HSE06 predicts that monoclinic InGa3AsSb3 [Cm, No. 8] has a ΔHf of 0.02 eV atom⁻¹.

PBEsol predicts that tetragonal Zn2GeSiN4 [I-4, No. 82] has a ΔHf of -0.62 eV atom⁻¹.

r²SCAN+rVV10+SOC predicts that tetragonal Cd4HgSeTe4 [I-4m2, No. 119] has a ΔHf of -0.47 eV atom⁻¹.

MACE-MPA-0 (machine-learned potential) predicts that CdSiO3 [Ibam] has a ΔHf of -2.20 eV atom⁻¹. In experiments on CdSiO3 (monoclinic, P21/c), the formation enthalpy is -1189 kJ/mol (298 K).

optB88-vdW predicts that Lu5N4 [R-3m] (remark: doubtful: it includes the strain energy of another functional's geometry) has a ΔHf of -1.86 eV atom⁻¹.

r2SCAN predicts that monoclinic Li3Tl2Br5 [C2/m, No. 12] has a ΔHf of -1.52 eV atom⁻¹.

PBEsol predicts that tetragonal Nb2Hf2GeSi [P4mm, No. 99] has a ΔHf of -0.37 eV atom⁻¹.

HSE06 predicts that LaRhAs [I41md] has a ΔHf of -1.38 eV atom⁻¹.

LDA gives Pb4Cd2Se3S3 [C2] (remark: doubtful: it includes the strain energy of another functional's geometry) a ΔHf of -0.52 eV atom⁻¹.

r2SCAN predicts that CdHg3Te4 [I-42m] has a ΔHf of -0.29 eV atom⁻¹.

r2SCAN gives AgCuBi2S2Te2 [C2] a ΔHf of -0.15 eV atom⁻¹.

LDA gives monoclinic CsAlTe2 [C2/c, No. 15] a ΔHf of -0.86 eV atom⁻¹.

optB88-vdW predicts that trigonal Pb5SnS4Se2 [P-3m1, No. 164] (remark: doubtful: it includes the strain energy of another functional's geometry) has a ΔHf of -0.72 eV atom⁻¹.

MS-PBEl predicts that monoclinic VMoSiGe3 [Cm, No. 8] (remark: doubtful: it includes the strain energy of another functional's geometry) has a ΔHf of -0.26 eV atom⁻¹.

vdW-DF-cx predicts that trigonal TaWMo2S8 [P3m1, No. 156] (remark: doubtful: it includes the strain energy of another functional's geometry) has a ΔHf of -1.23 eV atom⁻¹.

LDA gives monoclinic TiNbCN [P21/m, No. 11] (remark: doubtful: it includes the strain energy of another functional's geometry) a ΔHf of -1.32 eV atom⁻¹.

r²SCAN+D3(BJ)+SOC gives tetragonal HfThI8 [I-4m2, No. 119] (remark: doubtful: it includes the strain energy of another functional's geometry) a ΔHf of -1.38 eV atom⁻¹.

PBEsol predicts that tetragonal Ag3InAl2Se6 [I-4, No. 82] has a ΔHf of -0.50 eV atom⁻¹.

r2SCAN predicts that Al5B2P2N5 [R3m] has a ΔHf of -0.91 eV atom⁻¹.

rev-vdW-DF2 predicts that MgTaIr2 [I4/mmm] has a ΔHf of -0.61 eV atom⁻¹.

SevenNet-l3i5 (machine-learned potential) predicts that rhombohedral Sr2AgO2Br [R-3m, No. 166] has a ΔHf of -2.03 eV atom⁻¹.

WC predicts that MoNi2Al [P63/mmc] has a ΔHf of -0.22 eV atom⁻¹.

PBEsol gives trigonal Hf2Zr2CN3 [P-3m1, No. 164] a ΔHf of -1.61 eV atom⁻¹.

r2SCAN gives TiAlC [P4/nmm] a ΔHf of -0.58 eV atom⁻¹.

PBEsol gives hexagonal TiHf2B6 [P6/mmm, No. 191] a ΔHf of -1.07 eV atom⁻¹.

r²SCAN+rVV10 gives Ni8Li3Cu [P-3m1] a ΔHf of 0.06 eV atom⁻¹.

r²SCAN+SOC predicts that tetragonal Sc4BiSb3S4 [I4mm, No. 107] has a ΔHf of -1.36 eV atom⁻¹.

LDA gives Al2P [P-3m1] a ΔHf of 0.06 eV atom⁻¹.

r2SCAN gives tetragonal Cr3MnGa2 [P4mm, No. 99] a ΔHf of 0.13 eV atom⁻¹.

LDA predicts that monoclinic Sr3NF3 [P21/m, No. 11] (remark: doubtful: it includes the strain energy of another functional's geometry) has a ΔHf of -2.97 eV atom⁻¹.

PBEsol gives rhombohedral Pb3Sn2S3Se2 [R3m, No. 160] a ΔHf of -0.51 eV atom⁻¹.

optB88-vdW gives Li3NbSe2Te2 [Cmm2] (remark: doubtful: it includes the strain energy of another functional's geometry) a ΔHf of -0.87 eV atom⁻¹.